Relaxed structures from a DFT study of interstitial H in amorphous In-Ta oxide (In:Ta = 5:1)

They can include metastable forms and reference structures, such as a clean host or a free molecule. Learned potentials proposed many of the starting structures, and made any amorphous part.

A periodic cell (HIn50O100Ta10, charge +1), relaxed in r2SCAN:
161
Lattice="12.8012 0 0 0 12.8012 0 0 0 12.8012" pbc="T T T"
O 4.885 1.007 0.134
In 11.971 4.606 0.152
In 8.364 4.45 0.317
O 5.411 6.972 0.272
H 5.663 0.482 0.403
O 10.969 6.403 0.43
O 10.631 9.23 0.44
In 8.628 0.421 0.63
O 7.54 2.304 0.643
In 4.668 4.988 0.652
O 0.859 6.042 0.735
In 12.387 7.884 0.826
O 10.307 1.669 0.871
In 0.888 1.115 1.017
O 7.15 9.512 1.103
In 7.185 7.315 1.475
O 10.004 4.181 1.616
O 6.93 12.287 1.629
O 1.083 9.123 1.675
O 4.099 9.244 1.669
Ta 5.723 10.869 1.726
Ta 2.282 10.604 1.835
O 3.959 11.862 1.812
O 0.954 11.931 1.932
O 4.748 3.347 2.018
O 7.212 5.017 2.078
O 9.662 11.946 2.127
In 4.08 1.233 2.178
O 12.508 3.955 2.233
In 9.508 9.796 2.221
O 3.547 5.793 2.307
O 12.174 1.296 2.542
O 2.169 1.899 2.491
Ta 10.559 2.657 2.507
O 8.985 7.797 2.551
In 6.861 2.917 2.674
In 1.081 5.719 2.709
O 12.238 7.231 2.892
In 3.947 7.671 3.133
In 11.802 12.081 3.086
O 8.867 1.949 3.152
O 5.8 1.247 3.309
O 6.218 7.395 3.321
O 11.462 10.025 3.482
O 5.761 10.472 3.519
O 2.369 10.189 3.732
In 0.655 2.752 3.777
In 3.885 4.258 3.775
In 10.421 6.853 3.779
In 8.376 12.582 3.804
In 0.52 8.855 3.852
O 1.954 7.241 3.975
O 8.485 10.316 4.095
In 7.256 5.696 4.181
O 1.766 4.504 4.285
O 9.269 5.228 4.335
O 11.313 2.814 4.369
O 6.248 3.892 4.554
In 6.928 8.972 4.698
O 3.795 12.602 4.704
O 10.241 12.402 4.839
O 4.497 8.556 4.907
O 0.03 12.272 4.914
In 4.216 10.597 5.146
In 5.256 1.167 5.322
O 7.186 0.235 5.419
O 3.977 2.925 5.432
O 4.509 5.55 5.373
O 11.829 5.762 5.429
O 10.138 8.241 5.404
In 10.272 10.317 5.374
In 1.88 12.74 5.58
O 0.867 1.905 5.671
In 11.494 1.065 5.812
In 10.415 4.259 5.783
In 1.218 6.131 5.835
O 7.367 7.136 5.819
O 0.164 8.216 5.854
O 6.106 10.166 6.223
O 9.958 2.435 6.531
Ta 5.404 4.185 6.55
In 4.546 7.347 6.525
O 2.628 10.832 6.647
O 7.413 4.381 6.858
In 11.194 7.23 6.871
In 2.313 2.822 7.016
O 2.514 7.293 7.041
In 7.204 11.713 7.015
O 5.963 2.232 7.075
O 9.047 10.586 7.147
O 2.903 0.834 7.221
O 1.069 4.504 7.188
In 1.371 9.248 7.159
In 8.144 2.396 7.426
O 9.596 5.731 7.425
O 12.48 10.558 7.533
O 5.771 5.931 7.558
Ta 7.721 6.284 7.592
O 11.669 0.344 7.707
O 3.975 3.982 7.803
O 5.299 11.95 8.146
O 7.772 0.525 8.25
O 7.979 8.163 8.239
O 4.516 8.633 8.156
O 12.61 6.472 8.315
O 10.739 8.692 8.416
In 3.142 11.93 8.447
Ta 9.106 9.558 8.781
Ta 12.125 11.797 8.847
In 5.527 1.097 9.013
O 11.377 4.107 8.989
Ta 0.395 4.716 9.068
O 1.555 3.023 9.231
O 8.718 3.301 9.198
In 3.191 7.455 9.235
O 1.4 8.72 9.158
In 5.487 10.015 9.229
O 1.208 12.11 9.285
O 7.908 5.838 9.518
O 7.5 10.681 9.498
O 2.105 5.695 9.613
O 10.204 11.386 9.559
Ta 9.722 4.751 9.745
In 12.204 7.949 9.781
In 3.816 4.317 9.937
O 3.616 0.613 9.988
O 5.324 2.917 9.995
O 4.725 6.187 10.009
O 3.613 10.62 10.135
In 8.476 12.682 10.083
O 10.52 6.592 10.168
O 12.19 0.808 10.265
In 1.525 1.238 10.274
O 12.359 10.307 10.488
O 6.615 0.551 10.813
O 9.213 9.162 10.824
O 6.072 8.665 10.913
O 0.131 4.95 11.01
In 6.438 6.421 11.047
In 1.578 9.745 10.998
O 9.483 1.254 11.272
O 2.916 7.979 11.353
O 9.829 4.282 11.563
O 0.303 7.971 11.639
In 1.815 6.146 11.733
In 10.708 10.698 11.716
In 3.777 12.206 11.748
Ta 11.265 1.235 11.848
In 6.234 2.382 11.757
In 7.38 10.056 11.774
In 9.845 7.452 11.921
O 3.245 4.59 11.998
O 8.729 11.592 12.069
O 2.054 0.668 12.204
O 6.389 4.464 12.162
In 4.462 8.77 12.403
O 12.534 2.525 12.514
O 8.061 6.61 12.477
O 5.358 10.824 12.463
O 2.524 10.608 12.643
O 11.603 12.392 12.636

A periodic cell (HIn50O100Ta10, charge +1), relaxed in HSE06:
161
Lattice="12.8012 0 0 0 12.8012 0 0 0 12.8012" pbc="T T T"
O 4.871 1.001 0.119
In 12.007 4.602 0.166
In 8.362 4.447 0.323
O 5.43 6.967 0.276
H 5.636 0.465 0.392
O 10.999 6.392 0.408
O 10.636 9.223 0.438
In 8.596 0.394 0.638
O 7.528 2.296 0.648
In 4.676 5 0.661
O 0.886 6.056 0.745
In 12.396 7.877 0.817
O 10.277 1.61 0.873
In 0.883 1.101 1.01
O 7.087 9.502 1.073
In 7.194 7.335 1.479
O 10.029 4.134 1.583
O 6.874 12.279 1.567
O 1.057 9.13 1.679
O 4.063 9.236 1.651
Ta 5.69 10.863 1.703
Ta 2.265 10.6 1.827
O 3.931 11.862 1.81
O 0.942 11.929 1.937
O 4.736 3.364 2.023
In 4.075 1.251 2.144
O 7.239 5.005 2.085
O 12.543 3.961 2.228
In 9.565 9.803 2.247
O 9.631 11.936 2.154
O 3.594 5.811 2.325
O 12.166 1.285 2.527
O 2.161 1.875 2.474
Ta 10.552 2.617 2.491
O 9.005 7.822 2.536
In 6.85 2.922 2.667
In 1.063 5.721 2.718
O 12.227 7.236 2.892
In 3.941 7.685 3.135
In 11.837 12.083 3.125
O 8.87 1.941 3.152
O 5.772 1.269 3.294
O 6.241 7.4 3.324
O 11.472 10.042 3.505
O 5.746 10.453 3.492
O 2.357 10.178 3.719
In 0.662 2.755 3.762
In 3.89 4.277 3.785
In 10.419 6.884 3.792
In 8.426 12.572 3.843
In 0.525 8.841 3.853
O 1.947 7.229 3.968
O 8.496 10.3 4.111
In 7.267 5.701 4.177
O 11.314 2.804 4.345
O 1.775 4.505 4.269
O 9.281 5.259 4.33
O 6.257 3.91 4.549
In 6.915 8.982 4.692
O 3.81 12.599 4.759
O 4.491 8.549 4.909
O 0.057 12.322 4.928
O 10.274 12.388 4.862
In 4.21 10.592 5.14
In 5.275 1.176 5.304
O 7.182 0.21 5.399
O 3.998 2.931 5.434
O 4.504 5.543 5.391
O 11.836 5.761 5.447
O 10.179 8.244 5.417
In 10.255 10.308 5.398
In 1.897 12.767 5.6
O 0.881 1.938 5.659
In 10.422 4.261 5.747
In 11.512 1.078 5.831
In 1.225 6.139 5.844
O 7.383 7.14 5.813
O 0.186 8.216 5.857
O 6.098 10.185 6.195
O 9.957 2.45 6.503
Ta 5.408 4.181 6.547
In 4.54 7.346 6.529
O 2.631 10.827 6.654
O 7.407 4.379 6.861
In 11.205 7.218 6.886
In 2.317 2.84 7.022
O 2.52 7.303 7.045
In 7.19 11.714 7.017
O 5.978 2.223 7.067
O 2.862 0.848 7.249
O 1.095 4.528 7.201
In 1.368 9.256 7.168
O 9.028 10.579 7.16
In 8.158 2.397 7.429
O 9.592 5.735 7.421
O 5.777 5.936 7.539
O 12.484 10.56 7.546
Ta 7.722 6.285 7.579
O 11.657 0.332 7.712
O 3.997 3.969 7.814
O 7.785 0.52 8.237
O 7.991 8.156 8.236
O 4.536 8.618 8.171
O 5.3 11.953 8.163
O 12.616 6.476 8.329
O 10.733 8.689 8.419
In 3.139 11.933 8.445
Ta 9.102 9.55 8.791
Ta 12.123 11.793 8.853
In 5.521 1.097 9.023
O 11.391 4.132 9.012
Ta 0.407 4.713 9.082
O 1.505 3.01 9.216
O 8.739 3.321 9.168
In 3.191 7.461 9.238
O 1.404 8.717 9.16
In 5.47 10.016 9.247
O 1.202 12.121 9.267
O 7.905 5.849 9.509
O 7.489 10.668 9.502
O 2.127 5.689 9.622
O 10.197 11.373 9.56
Ta 9.716 4.771 9.733
In 12.203 7.949 9.78
In 3.862 4.355 9.943
O 3.608 0.599 9.989
O 5.296 2.898 10.023
O 4.75 6.214 10.011
O 3.595 10.62 10.124
In 8.476 12.676 10.072
O 10.521 6.606 10.174
O 12.189 0.789 10.278
In 1.517 1.231 10.253
O 12.356 10.303 10.485
O 6.633 0.579 10.794
O 9.208 9.155 10.831
O 6.076 8.669 10.921
O 0.159 4.945 11.025
In 1.569 9.728 11.001
In 6.457 6.423 11.056
O 9.491 1.244 11.246
O 2.922 7.982 11.357
O 9.77 4.312 11.541
O 0.304 7.971 11.631
In 1.825 6.149 11.736
In 10.7 10.681 11.708
In 3.737 12.196 11.742
In 6.233 2.38 11.766
In 7.371 10.059 11.774
Ta 11.25 1.208 11.851
In 9.847 7.439 11.928
O 3.274 4.626 11.996
O 8.718 11.588 12.063
O 2.034 0.682 12.187
O 6.393 4.462 12.17
In 4.479 8.745 12.403
O 5.311 10.814 12.448
O 12.492 2.508 12.538
O 8.066 6.618 12.493
O 2.468 10.629 12.639
O 11.581 12.365 12.623

A periodic cell (HIn50O100Ta10, charge +1), relaxed in r2SCAN:
161
Lattice="12.8012 0 0 0 12.8012 0 0 0 12.8012" pbc="T T T"
In 11.934 4.658 0.102
In 8.333 4.399 0.318
O 5.417 7.016 0.253
O 10.973 6.451 0.421
O 10.567 9.315 0.478
In 8.64 0.416 0.636
O 7.508 2.267 0.695
In 4.808 5.012 0.685
O 0.864 6.134 0.664
O 10.282 1.765 0.836
In 12.359 7.95 0.834
In 0.816 1.048 0.944
O 7.192 9.559 1.153
In 7.184 7.345 1.475
O 9.955 4.238 1.654
O 1.093 9.104 1.685
O 4.085 9.237 1.697
Ta 2.285 10.578 1.842
Ta 5.737 10.931 1.78
In 4.088 1.389 1.914
O 0.933 11.888 1.924
O 7.026 12.278 1.871
O 4.778 3.42 2.047
O 3.95 11.891 1.973
O 7.145 5.016 2.057
O 9.699 11.971 2.126
O 12.496 3.982 2.174
In 9.416 9.834 2.195
O 3.536 5.815 2.266
O 2.13 1.861 2.391
O 12.154 1.3 2.501
Ta 10.539 2.696 2.492
O 8.968 7.809 2.563
In 6.843 2.867 2.735
In 1.045 5.719 2.66
O 12.232 7.244 2.877
In 3.929 7.671 3.139
In 11.749 12.081 3.052
O 8.864 1.971 3.171
O 5.607 1.28 3.348
O 6.21 7.395 3.319
O 11.462 10.026 3.506
O 5.69 10.413 3.555
H 3.784 12.265 3.632
In 0.669 2.704 3.728
In 3.862 4.303 3.771
In 10.416 6.891 3.777
O 2.372 10.144 3.753
In 8.302 12.562 3.792
In 0.51 8.861 3.868
O 1.926 7.211 3.977
O 8.458 10.31 4.104
O 1.744 4.476 4.223
In 7.263 5.703 4.156
O 11.358 2.827 4.349
O 9.273 5.253 4.31
O 6.296 3.895 4.581
O 3.712 12.423 4.607
In 6.94 8.932 4.71
O 10.166 12.414 4.816
O 12.75 12.29 4.911
O 4.484 8.44 4.961
In 4.207 10.43 5.269
O 7.041 0.13 5.398
In 5.135 1.133 5.38
O 3.998 2.968 5.403
O 4.526 5.541 5.389
O 11.826 5.798 5.411
O 10.121 8.255 5.416
In 10.265 10.337 5.365
O 0.913 1.859 5.682
In 10.419 4.295 5.748
In 1.775 12.661 5.666
In 11.408 1.072 5.788
In 1.2 6.15 5.811
O 7.377 7.102 5.835
O 0.158 8.235 5.869
O 6.108 10.085 6.27
O 9.919 2.479 6.451
Ta 5.462 4.17 6.533
In 4.526 7.286 6.612
O 2.598 10.809 6.667
O 3.275 0.803 6.909
In 2.396 2.786 6.947
O 7.453 4.37 6.873
In 11.187 7.265 6.877
In 7.233 11.655 7.029
O 6.001 2.225 7.053
O 1.13 4.486 7.117
O 2.478 7.291 7.09
O 9.084 10.542 7.171
In 1.302 9.23 7.253
In 8.162 2.369 7.427
O 9.638 5.72 7.44
O 12.478 10.609 7.508
O 5.79 5.897 7.599
Ta 7.762 6.265 7.614
O 11.242 0.308 7.67
O 4.023 3.923 7.803
O 7.779 0.494 8.249
O 12.656 6.393 8.202
O 4.446 8.643 8.207
O 5.314 11.907 8.154
O 8.064 8.115 8.269
In 3.177 12.003 8.406
O 10.839 8.64 8.533
O 1.162 12.593 8.65
Ta 9.197 9.527 8.823
Ta 12.115 11.92 8.763
In 5.595 1.076 9.003
Ta 0.489 4.661 8.984
O 1.483 2.967 9.124
O 11.455 4.093 9.084
O 8.788 3.245 9.184
In 3.128 7.452 9.292
O 1.299 8.646 9.252
In 5.474 10.018 9.253
O 7.91 5.767 9.533
O 7.515 10.641 9.472
O 2.224 5.554 9.593
O 10.238 11.306 9.608
Ta 9.749 4.689 9.778
O 3.592 0.679 9.904
In 4.048 4.321 9.908
In 12.256 7.547 9.887
O 5.506 2.897 9.978
O 4.733 6.267 10.079
O 3.519 10.686 10.126
In 8.48 12.622 10.094
O 12.114 0.909 10.181
In 1.468 1.233 10.225
O 10.432 6.541 10.214
O 12.655 10.984 10.513
O 6.58 0.433 10.809
O 9.189 9.166 10.846
O 0.133 5.316 10.926
O 6.015 8.729 10.956
In 1.513 9.814 11.032
In 6.485 6.45 11.065
O 9.422 1.261 11.26
O 2.749 7.935 11.437
O 9.884 4.202 11.6
O 12.589 8.57 11.637
In 10.895 10.7 11.693
In 3.827 12.295 11.736
Ta 11.218 1.335 11.783
In 6.139 2.24 11.849
In 2.006 5.932 11.78
In 7.378 10.098 11.8
O 3.417 4.454 11.998
In 9.833 7.526 11.956
O 1.897 0.514 12.095
O 6.418 4.427 12.13
O 8.777 11.588 12.09
O 12.524 2.631 12.409
In 4.376 8.804 12.424
O 8.075 6.608 12.494
O 5.362 10.851 12.562
O 11.601 12.528 12.623
O 2.618 10.564 12.678
O 4.659 1.11 12.79

A periodic cell (HIn50O100Ta10, charge +1), relaxed in HSE06:
161
Lattice="12.8012 0 0 0 12.8012 0 0 0 12.8012" pbc="T T T"
In 11.97 4.623 0.127
In 8.334 4.397 0.316
O 5.439 7.012 0.261
O 11.001 6.417 0.402
O 10.599 9.278 0.441
In 8.596 0.399 0.646
O 7.489 2.26 0.69
In 4.781 5.03 0.679
O 0.889 6.118 0.697
O 10.252 1.678 0.849
In 12.373 7.915 0.831
In 0.836 1.041 0.962
O 7.179 9.554 1.137
In 7.199 7.35 1.474
O 9.986 4.167 1.609
O 1.068 9.117 1.696
O 4.06 9.228 1.683
Ta 2.276 10.572 1.839
Ta 5.721 10.93 1.767
In 4.087 1.41 1.903
O 0.938 11.889 1.94
O 7.013 12.267 1.882
O 4.77 3.443 2.041
O 3.946 11.885 1.981
O 7.199 5.003 2.07
O 9.69 11.936 2.132
O 12.519 3.975 2.192
In 9.451 9.818 2.183
O 3.577 5.833 2.293
O 2.135 1.853 2.397
O 12.147 1.282 2.495
Ta 10.535 2.641 2.482
O 9.004 7.81 2.522
In 6.839 2.885 2.723
In 1.035 5.713 2.685
O 12.226 7.237 2.882
In 3.925 7.681 3.142
In 11.76 12.069 3.063
O 8.859 1.953 3.162
O 5.593 1.318 3.334
O 6.241 7.392 3.319
O 11.464 10.027 3.516
O 5.671 10.386 3.527
H 3.789 12.294 3.64
In 0.67 2.71 3.726
O 2.371 10.133 3.749
In 3.874 4.316 3.779
In 10.415 6.903 3.776
In 8.309 12.533 3.788
In 0.506 8.843 3.868
O 1.919 7.203 3.982
O 8.448 10.28 4.086
O 1.761 4.474 4.217
In 7.285 5.704 4.154
O 11.347 2.798 4.338
O 9.294 5.266 4.309
O 6.296 3.921 4.576
O 3.724 12.443 4.613
In 6.911 8.938 4.704
O 10.162 12.388 4.824
O 12.761 12.338 4.903
O 4.489 8.439 4.956
In 4.187 10.433 5.241
O 7.027 0.124 5.363
In 5.151 1.163 5.36
O 4.011 2.979 5.413
O 4.512 5.542 5.406
O 11.843 5.781 5.436
O 10.155 8.248 5.411
In 10.22 10.315 5.35
In 1.784 12.701 5.65
O 0.939 1.892 5.662
In 10.433 4.283 5.727
In 11.391 1.061 5.785
In 1.216 6.152 5.832
O 7.404 7.115 5.822
O 0.173 8.235 5.875
O 6.084 10.123 6.229
O 9.907 2.481 6.436
Ta 5.454 4.184 6.534
In 4.516 7.297 6.613
O 2.605 10.833 6.653
O 3.226 0.821 6.934
O 7.438 4.382 6.88
In 11.198 7.244 6.872
O 6.003 2.231 7.049
In 2.388 2.817 6.957
In 7.195 11.683 7.011
O 2.485 7.317 7.086
O 1.149 4.517 7.154
In 1.321 9.258 7.229
O 9.034 10.55 7.154
In 8.162 2.39 7.434
O 9.627 5.736 7.423
O 12.498 10.612 7.536
O 5.798 5.925 7.571
Ta 7.76 6.281 7.594
O 11.35 0.321 7.671
O 4.034 3.942 7.811
O 7.778 0.505 8.228
O 4.468 8.647 8.212
O 5.317 11.924 8.172
O 12.65 6.422 8.258
O 8.045 8.133 8.259
In 3.18 12.011 8.41
O 10.797 8.673 8.48
Ta 9.15 9.553 8.807
Ta 12.114 11.897 8.797
O 1.178 12.499 8.792
In 5.575 1.103 9.01
Ta 0.467 4.676 9.031
O 1.483 2.974 9.12
O 11.441 4.121 9.053
O 8.795 3.281 9.164
O 1.339 8.705 9.225
In 3.14 7.475 9.293
In 5.455 10.032 9.275
O 7.929 5.807 9.523
O 7.498 10.638 9.494
O 2.199 5.617 9.616
O 10.193 11.334 9.579
Ta 9.742 4.727 9.761
In 12.224 7.73 9.8
O 3.594 0.678 9.91
In 4.021 4.357 9.915
O 5.444 2.906 10.007
O 4.758 6.274 10.052
O 3.538 10.703 10.138
In 8.46 12.646 10.077
O 12.134 0.853 10.221
In 1.477 1.253 10.228
O 10.502 6.561 10.204
O 12.546 10.808 10.517
O 6.592 0.488 10.788
O 9.213 9.162 10.841
O 0.193 5.061 10.993
O 6.021 8.731 10.96
In 1.517 9.796 11.05
In 6.487 6.434 11.068
O 9.446 1.241 11.243
O 2.807 7.947 11.424
O 9.823 4.253 11.571
O 12.793 8.36 11.641
In 10.794 10.71 11.692
In 3.801 12.298 11.738
Ta 11.219 1.269 11.812
In 1.963 5.979 11.775
In 7.379 10.072 11.803
In 6.116 2.255 11.855
In 9.851 7.484 11.941
O 3.405 4.526 11.993
O 1.896 0.543 12.098
O 8.733 11.591 12.087
O 6.413 4.434 12.152
In 4.407 8.787 12.429
O 12.486 2.559 12.481
O 8.076 6.622 12.49
O 5.346 10.843 12.564
O 11.579 12.459 12.632
O 2.579 10.593 12.682
O 4.66 1.097 12.794

A periodic cell (HIn50O100Ta10, charge -1), relaxed in r2SCAN:
161
Lattice="12.8012 0 0 0 12.8012 0 0 0 12.8012" pbc="T T T"
In 11.919 4.627 0.113
O 4.547 1.055 0.188
In 8.301 4.333 0.291
O 5.417 6.918 0.298
O 10.966 6.455 0.406
O 10.63 9.275 0.471
In 8.592 0.383 0.643
O 7.474 2.238 0.7
In 4.672 4.948 0.709
O 0.836 6.095 0.712
In 12.372 7.933 0.795
In 0.906 1.194 0.936
O 10.252 1.68 0.855
O 7.141 9.435 1.088
O 10.033 4.204 1.485
In 7.158 7.279 1.528
O 1.03 9.148 1.67
O 3.997 9.167 1.701
Ta 5.756 10.853 1.709
Ta 2.235 10.624 1.787
O 0.944 12.001 1.85
O 7.008 12.217 1.801
O 3.992 11.745 1.865
O 4.784 3.355 2.11
O 7.22 5.018 2.082
O 9.702 11.993 2.146
O 12.495 4.008 2.208
In 4.066 1.156 2.264
O 3.546 5.835 2.314
In 9.63 9.843 2.293
O 2.155 2.043 2.361
O 12.176 1.359 2.482
Ta 10.581 2.717 2.468
In 1.014 5.728 2.691
In 6.844 2.854 2.762
O 8.849 7.908 2.789
O 12.184 7.285 2.875
In 11.812 12.148 3.043
O 8.915 2.104 3.146
In 3.934 7.687 3.241
O 6.172 7.368 3.429
O 5.776 1.24 3.479
O 11.521 10.089 3.508
O 5.828 10.219 3.453
O 2.219 10.289 3.703
In 0.69 2.747 3.753
In 3.896 4.346 3.787
In 10.426 6.91 3.855
O 1.883 7.213 3.946
In 0.511 8.876 3.87
In 8.405 12.577 3.853
O 9.358 5.187 4.237
In 7.315 5.636 4.165
O 8.643 10.404 4.159
O 3.431 0.06 4.26
O 1.764 4.518 4.262
O 11.379 2.868 4.354
O 6.32 3.881 4.628
In 7.303 8.875 4.587
In 4.163 10.807 4.816
O 10.297 12.468 4.815
O 12.777 12.373 4.893
O 3.941 8.746 5.012
H 7.67 0.515 5.249
O 4.633 5.684 5.342
In 4.925 1.156 5.432
O 11.868 5.822 5.431
O 10.265 8.35 5.434
O 3.949 3.089 5.467
In 10.501 10.464 5.549
In 1.815 12.788 5.537
O 5.626 12.039 5.631
O 0.875 1.955 5.718
In 11.454 1.146 5.79
In 10.454 4.3 5.772
In 1.318 6.136 5.817
O 7.701 6.994 5.766
O 0.327 8.268 5.936
O 6.322 9.418 6.326
O 9.85 2.481 6.407
Ta 5.406 4.306 6.544
In 4.896 7.745 6.514
O 2.629 10.958 6.54
In 11.293 7.29 6.879
O 3.172 0.882 7.019
O 5.944 2.235 7.048
In 2.357 2.861 7.021
O 7.369 4.383 6.986
O 2.76 7.144 7.024
In 1.891 9.092 7.016
In 6.923 11.388 7.036
O 1.109 4.54 7.174
O 8.912 10.565 7.159
O 11.914 10.725 7.219
In 8.092 2.324 7.393
O 9.678 5.689 7.455
O 5.828 6.127 7.51
Ta 7.797 6.279 7.586
O 11.42 0.525 7.742
O 4.036 4.043 7.844
O 7.647 0.395 8.145
O 4.286 8.85 8.228
O 12.658 6.462 8.317
O 8.001 8.103 8.304
O 10.72 8.692 8.438
O 5.272 11.799 8.38
In 3.139 11.962 8.366
Ta 11.964 11.854 8.671
Ta 9.073 9.566 8.777
O 1.075 12.243 8.811
In 5.51 1.093 8.99
O 11.418 4.06 8.966
O 1.409 8.74 9.031
O 1.502 2.976 9.14
O 8.794 3.214 9.132
Ta 0.403 4.701 9.052
In 3.23 7.336 9.179
In 5.343 10.009 9.518
O 10.12 11.378 9.54
O 2.147 5.619 9.639
O 7.958 5.768 9.552
O 7.459 10.584 9.572
Ta 9.726 4.699 9.698
In 12.237 7.98 9.73
O 3.517 0.658 9.886
In 3.871 4.277 9.997
O 4.786 6.145 9.986
In 1.405 1.172 10.142
O 5.317 2.849 10.092
O 10.585 6.541 10.13
In 8.362 12.647 10.054
O 12.099 0.752 10.246
O 3.429 10.751 10.191
O 12.386 10.408 10.368
O 6.51 0.478 10.814
O 9.246 9.134 10.848
In 1.599 9.759 10.922
O 0.143 4.959 11
O 6.041 8.594 10.979
In 6.455 6.338 11.089
O 9.413 1.211 11.243
O 2.937 7.963 11.289
O 9.802 4.266 11.529
O 0.302 8.047 11.596
In 1.822 6.148 11.731
In 10.718 10.689 11.668
Ta 11.191 1.22 11.832
In 9.821 7.374 11.84
In 7.41 9.976 11.813
In 3.741 12.316 11.786
O 1.816 0.515 12.043
In 5.974 2.184 11.961
O 3.252 4.606 12.034
O 8.702 11.567 12.072
O 6.34 4.371 12.188
O 12.461 2.54 12.466
O 8.056 6.572 12.517
In 4.419 8.702 12.492
O 5.355 10.756 12.476
O 2.512 10.579 12.642
O 11.518 12.384 12.631

A periodic cell (HIn50O100Ta10, charge -1), relaxed in HSE06:
161
Lattice="12.8012 0 0 0 12.8012 0 0 0 12.8012" pbc="T T T"
In 11.945 4.628 0.119
O 4.541 1.047 0.176
In 8.3 4.311 0.284
O 5.445 6.902 0.299
O 11.005 6.459 0.36
O 10.671 9.285 0.475
In 8.572 0.361 0.655
O 7.46 2.224 0.701
In 4.687 4.952 0.708
O 0.855 6.08 0.725
In 12.388 7.926 0.787
In 0.881 1.169 0.948
O 10.224 1.63 0.86
O 7.068 9.413 1.062
O 10.075 4.177 1.405
In 7.192 7.274 1.515
O 1.038 9.135 1.668
O 3.995 9.172 1.682
Ta 5.727 10.845 1.684
O 6.978 12.198 1.742
Ta 2.227 10.621 1.79
O 3.968 11.748 1.864
O 0.927 11.983 1.874
O 4.776 3.372 2.102
O 7.251 5.009 2.073
In 4.053 1.168 2.239
O 12.495 3.999 2.225
O 9.699 11.951 2.174
O 3.593 5.848 2.323
In 9.711 9.802 2.318
O 2.135 2.002 2.367
Ta 10.591 2.712 2.441
O 12.159 1.336 2.478
In 0.996 5.726 2.704
O 8.926 7.878 2.703
In 6.838 2.849 2.765
O 12.19 7.279 2.873
O 8.927 2.211 3.131
In 11.83 12.137 3.08
In 3.949 7.687 3.223
O 6.221 7.372 3.41
O 5.829 10.262 3.443
O 5.711 1.28 3.477
O 11.553 10.085 3.541
O 2.219 10.262 3.701
In 0.69 2.742 3.759
In 3.901 4.35 3.786
In 10.441 6.922 3.869
O 1.894 7.2 3.949
In 0.532 8.856 3.864
In 8.442 12.443 3.858
In 7.35 5.641 4.143
O 1.77 4.515 4.24
O 9.383 5.204 4.224
O 8.66 10.315 4.161
O 3.421 0.029 4.297
O 11.384 2.837 4.349
O 6.307 3.927 4.608
In 7.223 8.893 4.597
In 4.154 10.818 4.82
O 10.297 12.404 4.862
O 12.78 12.435 4.907
H 7.593 0.526 5.042
O 4.047 8.75 4.958
In 4.911 1.147 5.437
O 4.574 5.673 5.361
O 11.872 5.801 5.448
O 3.958 3.087 5.468
O 10.304 8.328 5.456
In 1.813 0.01 5.569
In 10.514 10.419 5.598
O 0.9 1.983 5.72
In 10.457 4.28 5.736
O 7.72 6.998 5.746
O 5.617 12.038 5.675
In 11.426 1.138 5.795
In 1.345 6.157 5.822
O 0.318 8.254 5.923
O 9.825 2.478 6.385
O 6.324 9.421 6.363
Ta 5.391 4.32 6.526
In 4.851 7.786 6.554
O 2.611 10.946 6.565
In 11.284 7.241 6.902
O 3.159 0.89 7.039
O 5.946 2.229 7.044
In 2.364 2.881 7.022
O 7.345 4.394 6.976
O 2.739 7.237 7.032
In 1.771 9.138 7.064
In 6.901 11.374 7.085
O 1.152 4.582 7.186
O 8.909 10.554 7.179
O 11.954 10.715 7.244
In 8.08 2.333 7.393
O 9.665 5.68 7.442
O 5.825 6.155 7.469
Ta 7.786 6.287 7.556
O 11.424 0.504 7.736
O 4.051 4.046 7.848
O 7.657 0.39 8.128
O 12.669 6.477 8.332
O 8.025 8.093 8.3
O 4.322 8.85 8.292
O 10.724 8.691 8.44
O 5.263 11.808 8.422
In 3.134 11.965 8.38
Ta 11.968 11.856 8.689
Ta 9.077 9.555 8.789
O 1.071 12.251 8.823
In 5.497 1.105 8.996
O 11.433 4.091 8.966
O 1.469 2.976 9.121
O 8.808 3.225 9.097
Ta 0.415 4.709 9.059
O 1.399 8.748 9.065
In 3.22 7.365 9.198
O 7.949 5.772 9.524
O 10.123 11.373 9.544
O 2.164 5.634 9.646
In 5.329 10.034 9.577
O 7.46 10.58 9.577
Ta 9.714 4.714 9.666
In 12.23 7.981 9.741
O 3.5 0.653 9.894
In 3.906 4.322 9.996
O 4.805 6.178 9.98
In 8.366 12.649 10.038
In 1.398 1.185 10.135
O 5.274 2.837 10.114
O 10.581 6.551 10.112
O 3.402 10.76 10.204
O 12.1 0.754 10.251
O 12.383 10.406 10.379
O 6.535 0.514 10.786
O 9.251 9.129 10.864
In 1.59 9.756 10.949
O 0.168 4.954 11.004
O 6.06 8.603 10.994
In 6.473 6.329 11.083
O 9.424 1.203 11.218
O 2.945 7.974 11.317
O 9.742 4.297 11.486
O 0.313 8.04 11.592
In 1.831 6.151 11.739
In 10.718 10.683 11.672
Ta 11.179 1.208 11.833
In 9.821 7.348 11.825
In 7.419 9.978 11.823
In 3.693 12.326 11.793
O 1.802 0.57 12.046
In 5.97 2.176 11.962
O 3.28 4.646 12.027
O 8.699 11.568 12.072
O 6.346 4.364 12.184
O 12.42 2.535 12.492
O 8.061 6.571 12.502
In 4.461 8.669 12.496
O 5.32 10.756 12.454
O 11.514 12.376 12.617
O 2.449 10.632 12.65
